DFT results

PBEsol, with HSE06's band energies gives AgIn5Se8 (space group P-42m) a hole mobility weighted by the density-of-states effective mass to the power 3/2 of 52 cm²/Vs and a hole mobility perpendicular to the c axis in a tetragonal, trigonal or hexagonal crystal of 6 cm²/Vs. PBEsol, with HSE06's band energies gives trigonal ordered MoSe$_{0.5}$S$_{1.5}$ (space group P3m1, #156) a hole mobility weighted by the density-of-states effective mass to the power 3/2 of 190 cm²/Vs and a basal-plane hole mobility of 410 cm²/Vs. PBEsol, with HSE06's band energies gives α-PbO2-type TiO$_{2}$ (carriers: both) (remark: not converged) a hole mobility weighted by the density-of-states effective mass to the power 3/2 of 140 cm²/Vs, a hole momentum relaxation time of 28 fs, a magnitude of the thermoelectric power α for hole doping of 10¹⁸ cm⁻³ within that model of 530 μV K⁻¹ and an ambipolar electron-hole mobility of 14 cm²/Vs. PBEsol, with HSE06's band energies predicts that hexagonal BeTe (space group P6$_{3}$mc, #186) has a hole mobility weighted by the density-of-states effective mass to the power 3/2 of 170 cm²/Vs and a hole mobility perpendicular to the c axis in a tetragonal, trigonal or hexagonal crystal of 750 cm²/Vs. PBEsol, with HSE06's band energies predicts that chalcopyrite CuBSe2 (space group I-42d) has a hole mobility weighted by the density-of-states effective mass to the power 3/2 of 330 cm²/Vs and a hole mobility perpendicular to the c axis in a tetragonal, trigonal or hexagonal crystal of 650 cm²/Vs.